First-principles data

PBEsol on HSE06 geometries run on monoclinic ZrO2, F_O–F_i, charge -1, spin 1/2, on the O site with 3 Zr at a mean 2.09 Å, about C1 symmetry, nucleus: Zr with 7 O at 2.05 to 2.21 Å, 4.08 Å from the atom with the most spin (remark: hardly checked against measurements for such a metal; the orbital term is left out, and may be large; the isotropic part lacks core polarization) finished: Zr-91 spin-dipolar hyperfine constant A_dip (A∥ = A_iso + 2A_dip) = 0.73 MHz